First-principles data

Formula & Symmetry & System & Theory & Remark & Result \\
\hline
Ag & Fm-3m & F trapped at a vacancy, F next to 12 Ag, including the vacancy's formation, F taken from F2 gas & r2SCAN+rVV10 on rescaled r2SCAN geometries & not checked against measurements; it has a very soft mode at the vacancy, so its vibrations are rough & solution energy (with zero-point energy from r2SCAN) -1.76 eV \\
intermediate 1 in the scission of the Ge-Sn bond of GeSn (cluster model GeF$_{3}$-SnH$_{3}$) by the OH⁻ anion in an aqueous medium & - & 3 further explicit waters, etchant at 1 mol/L, associative path; at this point: adduct & B3LYP-D4/C-PCM & - & Ge-Sn distance (bond to the leaving group) 2.620 Å; Ge-O distance (new bond) 1.819 Å; angle between the new bond and the bond to the leaving group 129 degrees \\
fcc nickel & - & O$_{i}$ migration, path: the lowest for long-range travel & RPBE & a rival form or path lies close; this method missed its lab check & migration volume (positive if pressure raises the barrier) -0.2 Å³; slope of the migration barrier with tensile biaxial strain in the (111) plane (minimum over orientations) -96 meV/%; slope of the migration barrier with tensile biaxial strain in the (111) plane (maximum over orientations) 36 meV/%; slope of the migration barrier with tensile strain under uniaxial stress along [100] 1 meV/% \\
Si(OH)$_{2}$-Si + OH⁻ reaction in water (Si–Si cleavage, (100)-like edge of the H-capped Si10 cage) & - & explicit solvation by 3 further H2O, 1 mol dm⁻³ etchant, by an associative mechanism & LC-ωPBE-D3(BJ)/SMD//B3LYP-D4 & this method missed its lab check & Gibbs energy of the reactant complex relative to the separated reactants (25 °C) -18.1 kJ/mol; Gibbs energy of the first transition state relative to the separated reactants (Si-O forms, 25 °C) 47.6 kJ/mol; Gibbs energy of the first intermediate relative to the separated reactants (adduct, 25 °C) 18.4 kJ/mol; Gibbs energy of the second intermediate relative to the separated reactants (with the bond broken and a new group on the center, 25 °C) -15.0 kJ/mol; Gibbs energy of the third transition state relative to the separated reactants (H transfer, 25 °C) -4.3 kJ/mol; Gibbs energy of the product complex relative to the separated reactants (25 °C) -88.2 kJ/mol \\
gaseous GaH2(OiPr) & - & name: dihydrido(isopropoxo)gallium & binary-encounter-Bethe (BEB) theory on Hartree-Fock orbitals with an ωB97M-V threshold & not checked against measurements & peak total electron-impact ionization cross section 13.1 Å²; electron energy at the peak of the ionization cross section 80 eV \\
polar orthorhombic (Pca21) Hf0.5Zr0.5O2 with Ga on 12.5% of the cation sites and Ta on 12.5% of the cation sites & - & stress-free, one quasi-random Hf12Zr12Ga4Ta4O64 cell, single domain, axis 1 the long one and 3 along the polarization as counted from fluorite & r2SCAN+rVV10 & not checked against measurements; uncertain, as one strain is very soft & piezoelectric constant d31 -12.6 pm/V; piezoelectric constant d32 -2.7 pm/V; piezoelectric constant d15 -7.7 pm/V; piezoelectric constant d24 10.9 pm/V \\
3C-gallium(III) phosphide & - & In$_{Ga}$, uncharged & HSE & - & distance from In to P (the 4 nearest P) 2.50 Å; stretching force constant between In and P (the 4 nearest P) 7.2 eV/Å² \\
layered hexagonal Al$_{0.75}$Sc$_{0.25}$N doped with 8.33 cat% B, held flat & - & fully relaxed, single Al$_{32}$Sc$_{12}$B$_{4}$N$_{48}$ SQS & r2SCAN+rVV10 & - & mean Bader charge of Al 2.51 e; mean Bader charge of B 2.25 e; mean Bader charge of Sc 1.88 e; mean Bader charge of N -2.33 e \\
β-Si$_{3}$N$_{4}$(0001) terminated with 6.0 NH$_{2}$ and 6.0 NH groups per nm² & - & reaction N-H* + HfCp(NMe2)3 → N-Hf(NMe2)3* + CpH (first ligand exchange), cell cross-section 1.50 nm² parallel to the surface & rev-vdW-DF2//r2SCAN+rVV10 & not checked against measurements & adsorption energy before reaction (negative if bound) -0.65 eV; reaction energy (from the separated reactants to the separated products) 0.39 eV; reaction energy (from the separated reactants to the separated products, at the best site found) 0.29 eV; reaction energy (from the separated reactants to the adsorbed products, before desorption) 0.06 eV; desorption energy of the gaseous product 0.34 eV \\
gaseous SiH2FCl & - & name: chlorofluorosilane & PBE0-D3(BJ)//ωB97X-D3(BJ) & this method's mean absolute error is over its lab check's limit; the ion is at best metastable & adiabatic electron affinity -0.05 eV \\
Ti3SiC2 & P63/mmc & (11-20) top surface, current along [1-100], single crystal with fully diffuse surfaces & r2SCAN + a Boltzmann size-effect model & not checked against measurements; its bulk resistivity comes from a calculation that missed its lab check & thin-film resistivity at 295 K (5 nm thick) 32.6 μΩ cm; thin-film resistivity at 295 K (10 nm thick) 25.3 μΩ cm; thin-film resistivity at 295 K (20 nm thick) 21.2 μΩ cm \\
the gas-phase reaction Ni(CO)3(N2) → Ni(CO)3 + N2 & - & - & CCSD(T)//PBE0-D3(BJ) & - & bond dissociation enthalpy at 298 K 40.9 kJ/mol \\
amorphous InGaZnO_x (In/Ga/Zn molar ratio 2/1/2) & - & O atom (bonded to 1 In, 2 Ga and 1 Zn at 1.85 to 2.19 Å), melt-quench model no. 1, without defects & r2SCAN with semicore states & such values missed their lab check; a learned potential made the glass & quadrupole coupling C_Q of ¹⁷O 2.62 MHz \\
zinc-blende InP & F-43m & Pt on In's site, charge -1 & r²SCAN & rough, as its electronic state depends on the k-points & distance from Pt to P (the nearest P) 2.34 Å; stretching force constant between Pt and P (the nearest P) 6.1 eV/Å²; distance from Pt to P (the 2nd to 3rd nearest P) 2.34 Å; stretching force constant between Pt and P (the 2nd to 3rd nearest P) 5.7 eV/Å²; distance from Pt to P (the 4th nearest P) 2.36 Å; stretching force constant between Pt and P (the 4th nearest P) 5.1 eV/Å² \\
ZnMe2 adsorbed on bare cubic TaN(100), distorted & - & coverage 0.65 per nm², intact & r2SCAN+rVV10 & the thin slab distorts; the surface is metastable, as it has a lower form & shortest bond from adsorbate C to surface Ta 2.70 Å; shortest bond from adsorbate H to surface Ta 2.22 Å; shortest bond from adsorbate Zn to surface N 2.02 Å; largest change in Zn-C bond length on adsorption 0.088 Å; largest change in C-H bond length on adsorption 0.016 Å \\
monoclinic gallia & - & Sb$_{Ga}$, charge-neutral defects at octahedral gallium sites, mean over crystal directions & PBEsol (partly with r2SCAN force constants) + T-matrix and Boltzmann transport & the same calculation in r2SCAN missed its lab check & lattice thermal conductivity at 300 K (1e17 defects/cm³) 17.0 W/(m K); lattice thermal conductivity at 300 K (1e18 defects/cm³) 16.9 W/(m K); lattice thermal conductivity at 300 K (1e19 defects/cm³) 16.1 W/(m K); lattice thermal conductivity at 300 K (1e20 defects/cm³) 12.5 W/(m K); lattice thermal conductivity at 300 K (1e21 defects/cm³) 6.25 W/(m K) \\